DFT results

Task: estimate the r2SCAN+D4 result for ordered Mg₀.₄Cd₀.₆Se₀.₄Te₀.₆ [I4̄m2, tetragonal].
Answer: hole effective mass mh* harmonically averaged over directions 0.350 m0

Task: estimate the HISS result for an atomically thin sheet of Ta₂WMoO₁₁ [R3m, rhombohedral] (1 monolayer) (remark: doubtful).
Answer: hole effective mass mh* harmonically averaged over directions 1.399 m0

Task: estimate the r2SCAN+rVV10 result for SnGeS3 [P21/c].
Answer: hole effective mass mh* harmonically averaged over directions 0.709 m0

Task: estimate the r²SCAN result for an atomically thin sheet of ZrSn₂S₅Se [Cm, monoclinic] (2 monolayers).
Answer: hole effective mass mh* harmonically averaged over directions 0.300 m0